Calculated properties

B2 LuZn [No. 221]; PBEsol; electron-phonon coupling strength λ 0.443; electronic MFP λ$_e$ (T = 300 K) 3.933 nm
Sc$_4$Sb$_3$Se [No. 221], same cell size and shape as Sc$_4$As$_3$Se; PBEsol; electron-phonon coupling strength λ 0.212; electronic MFP λ$_e$ (T = 300 K) 12.96 nm
PdAg$_3$ [No. 221]; r²SCAN; electron-phonon coupling strength λ 0.116; electronic MFP λ$_e$ (T = 300 K) 49.35 nm
TaW$_5$ [No. 65]; r²SCAN; electron-phonon coupling strength λ 0.201; electronic MFP λ$_e$ (T = 300 K) 23.24 nm
YZrLi$_2$ [No. 225]; PBEsol (remark: doubtful: two programs disagree under PBEsol); electron-phonon coupling strength λ 0.490
PdPtSi2 [Pmc21], on the lattice of CoPtSi2; r²SCAN; electron-phonon coupling strength λ 0.332; electronic MFP λ$_e$ (T = 300 K) 10.65 nm
ScHfIrPd [No. 216]; r²SCAN; electron-phonon coupling strength λ 0.530; electronic MFP λ$_e$ (T = 300 K) 5.407 nm
lanthanum trialuminide [No. 221]; r²SCAN; electron-phonon coupling strength λ 0.531; electronic MFP λ$_e$ (T = 300 K) 8.134 nm
TiPtZn [No. 63], same cell size and shape as HfPtZn; r²SCAN; electron-phonon coupling strength λ 1.010; electronic MFP λ$_e$ (T = 300 K) 2.683 nm
TiNiAl4 [Amm2]; r²SCAN; electron-phonon coupling strength λ 0.330; electronic MFP λ$_e$ (T = 300 K) 6.748 nm
IrLiIn2 [Fm-3m]; PBEsol; electron-phonon coupling strength λ 0.384; electronic MFP λ$_e$ (T = 300 K) 11.68 nm
Ti$_2$Nb$_2$CN$_3$ [No. 38]; r²SCAN; electron-phonon coupling strength λ 1.007; electronic MFP λ$_e$ (T = 300 K) 1.948 nm
TiMoCN [No. 25]; r²SCAN; electron-phonon coupling strength λ 0.667; electronic MFP λ$_e$ (T = 300 K) 2.495 nm
Zr6GaSi [Pm-3], on the lattice of Nb6GaSi; r²SCAN; electron-phonon coupling strength λ 1.123; electronic MFP λ$_e$ (T = 300 K) 1.542 nm
Ti$_3$Ru [No. 71]; r²SCAN; electron-phonon coupling strength λ 0.748; electronic MFP λ$_e$ (T = 300 K) 3.122 nm
Ti$_6$C [No. 65]; PBEsol; electron-phonon coupling strength λ 0.344; electronic MFP λ$_e$ (T = 300 K) 3.335 nm
RuNi$_2$Cu [No. 187], under uniaxial strain of -2.25% in the [1$\bar{1}$00] direction; r²SCAN; electron-phonon coupling strength λ 0.304; electronic MFP λ$_e$ (T = 300 K) 7.493 nm
V$_5$In [No. 65]; r²SCAN; electron-phonon coupling strength λ 0.488; electronic MFP λ$_e$ (T = 300 K) 2.882 nm
PtNiB2 [Pmn2_1], on the lattice of CoNiB2; PBEsol; electron-phonon coupling strength λ 0.494; electronic MFP λ$_e$ (T = 300 K) 5.161 nm
ordered Ti$_{0.75}$Zr$_{0.25}$Ru [No. 47]; r²SCAN; electron-phonon coupling strength λ 0.152; electronic MFP λ$_e$ (T = 300 K) 31.12 nm
ZrNi$_4$Ag [No. 216]; r²SCAN; electron-phonon coupling strength λ 0.140; electronic MFP λ$_e$ (T = 300 K) 10.32 nm
LaScAl$_2$ [No. 225], same cell size and shape as LaScZn$_2$; r²SCAN; electron-phonon coupling strength λ 0.289; electronic MFP λ$_e$ (T = 300 K) 7.649 nm
Cu [Fm-3m]; PBEsol; electron-phonon coupling strength λ 0.120; electronic MFP λ$_e$ (T = 300 K) 40.94 nm [experiment: electron–phonon coupling constant 0.08 (femtosecond pump-probe reflectivity)]
NbRu4Al3 [Pmmm]; r²SCAN; electron-phonon coupling strength λ 0.275; electronic MFP λ$_e$ (T = 300 K) 10.07 nm